We ran r2SCAN on tetragonal Ti₆MoPd (space group I4/mmm, tetragonal) (remark: metallic, and in good metals electrons carry most of the heat) and found that its Pugh ratio (K/G) is 2.70, its longitudinal acoustic velocity is 5.65 km s⁻¹, its S-wave velocity VS is 2.81 km s⁻¹, its average sound speed v_avg is 3.16 km s⁻¹, its θD is 370 K and its κL,min is 0.97 W/m-K.
When hexagonal Nb₄C₃S (space group P6₃/mmc, hexagonal) is calculated with r2SCAN, the free-carrier plasma frequency is 4.48 eV, the Fermi velocity vF (rms) is 5.28 ×10⁵ m/s, the resistivity–mean free path product (ρλ) is 13.5 ×10⁻¹⁶ Ω m², the minimum plasma frequency is 2.95 eV, the maximum Drude plasma frequency is 5.07 eV and the ρ0λ along the best axis is 10.8 ×10⁻¹⁶ Ω m².
When triclinic C₆H₁₄ClGdN₁₀O₇ (space group P-1, triclinic) is calculated with r2SCAN+rVV10, the magnetization is 0.21 T.
We ran r2SCAN+rVV10 shifted to the HSE06 gap on monoclinic Ba₂TeSe₅ (space group Cm, monoclinic) and found that its calculated absorption onset energy minus bandgap is 0.07 eV, its direct absorption edge (α = 10 μm⁻¹) is 1.35 eV and its theoretical maximum power conversion efficiency of a 0.5 μm thick solar cell from direct absorption is 29.2 %.